Computed values

At the HSE06 level, Be2(BO3)F [R32] shows a calculated least direct gap of 8.27 eV.